Calculated properties

formula & space group & case & theory & remark & result & experiment \\
\hline
Hf3SnSe8 & P-3m1 & sheet, 1 layer & PBE+D3(BJ) & - & mean distance to the nearest neighbour 2.686 Å; height between the outermost atoms 3.197 Å; lattice constant a 7.530 Å & - \\
WRuO$_{4}$ & - & (100)-oriented film, ~10 Å thick ({110} of the parent tetragonal lattice), outermost O replaced by S & r²SCAN+rVV10 & - & density of states within about 0.2 eV of the Fermi level 0.223 states/eV per atom; spin polarisation near the Fermi level -9.46 %; largest spin moment on one atom 0.546 μB & - \\
Si$_{2}$CO$_{6}$ & C2, No. 5 & Al substituting for C (Al$_{C}$), substitution level 1/4 & PBEsol & - & largest spin moment on one atom 0.114 μB & - \\
GaBAs2 & R3m & neutral As-on-B antisite, 28-atom cell, from the pure elements & LDA & doubtful: it includes the strain energy of another functional's geometry & defect formation energy 0.15 eV & - \\
tin disulfide & I-42d, No. 122 & - & PBEsol & - & lattice constant a 5.744 Å; lattice constant c 10.02 Å; density 3.675 g/cm³; mean distance to the nearest neighbour 2.411 Å; shortest distance between two atoms 2.411 Å & SnS2 (P-3m1): density = 4.5 g/cm³ (288 to 298 K) \\
tin telluride & R-3m, No. 166 & neutral Sn antisite on the Te site (Sn$_{Te}$), Te-rich chemical potentials, 32 atoms per supercell, biaxial ε$_{∥}$ = +0.75% in (0001) & MACE-MPA-0 (machine-learned potential) & - & defect formation energy 1.77 eV & - \\
InGa$_{3}$Al$_{2}$N$_{6}$ & Cm, No. 8 & neutral Al monovacancy (V$_{Al}$) (site 1 of 2), 36-atom supercell & PBEsol & - & net spin moment of the cell 2.987 μB; largest spin moment on one atom 0.422 μB & - \\
InAlO3 & R32 & - & PBEsol & - & lattice constant a 5.192 Å; lattice constant c 13.61 Å; density 5.952 g/cm³; mean distance to the nearest neighbour 1.973 Å; mean distance from In to its 6 nearest neighbours 2.181 Å & - \\
Pt3Au2Cu & - & (100) film, about 9 Å thick (on the ordered crystal's own axes), with Ni for the outermost Au & revPBE & - & net moment 0.23 μB per atom & - \\
β-NaFeO2-type lithium thiogallate(010) slab & - & 11.8 Å thick & LDA & - & electron affinity 3.78 eV & - \\
BiSb$_{3}$Se$_{3}$Te$_{3}$ & Cm, No. 8 & 2D slab, 2L & r²SCAN+D3(BJ) & - & electron affinity 4.60 eV & - \\
BiPTa2O4S4 & Cm & - & PBE & - & calculated band gap 2.15 eV & - \\
ordered Zr$_{0.5}$Ti$_{0.5}$O$_{2}$ & P2/c, No. 13 & - & PBEsol & - & volume 12.8 Å³ per atom & - \\
orthorhombic-I HfO2 & Pbca & (001) surface, 10.1 Å film & PBEsol & - & electron affinity 3.88 eV & HfO2 (phase not stated): electron affinity = 2.5 eV \\
ordered Sc$_{0.5}$Al$_{0.5}$N & R3m, No. 160 & neutral Sc monovacancy (V$_{Sc}$), 28-atom supercell & PBE & - & calculated widest gap near the Fermi level 1.987 eV; calculated gap between filled and empty levels 0.679 eV & - \\
Cs2SiF6 & Fm-3m & (110) surface, 6.3 Å film & MS2 & - & ionization potential 8.05 eV & - \\
titanium disulfide(110) slab & Pca2$_{1}$, No. 29 & 12.7 Å thick & HSE03 & - & ionization potential 5.85 eV & - \\
NiAs-type BiNi & P63/mmc & (10-10) surface, 3.6 Å film & PET-OMat-S (machine-learned potential) & - & surface energy 0.63 J/m² & - \\
face-centered cubic gold(111) slab & - & 9.4 Å thick & PBEsol & - & surface energy 1.01 J/m² & Au (Fm-3m): mean surface energy = 1.4 J/m² (solid-vapor) \\
GaZn & Fmm2 & - & PBE & - & density of states within about 0.4 eV of the Fermi level 0.309 states/eV per atom & - \\
ordered Cd$_{0.5}$Zn$_{0.5}$Te & R3m, No. 160 & neutral Cd antisite on the Te site (Cd$_{Te}$) (next to 3 Cd and 1 Zn), 28-atom supercell & HSE06 & - & calculated widest gap near the Fermi level 1.329 eV; calculated gap between filled and empty levels 0.478 eV & - \\
rhombohedral molybdenum disulfide & - & 2D slab, 1L & LDA & doubtful: it includes the strain energy of another functional's geometry & energy of formation -1.04 eV per atom & - \\
ordered YSc$_{0.5}$In$_{0.5}$N$_{2}$(110) slab & P4mm, No. 99 & 7.1 Å thick & SCAN & doubtful: it includes the strain energy of another functional's geometry & surface energy 1.04 J/m² & - \\
ordered Cd$_{0.5}$Zn$_{0.5}$S$_{0.5}$Se$_{0.5}$(11-20) slab & P3m1, No. 156 & 4.1 Å thick & PW91 & - & ionization potential 6.17 eV & - \\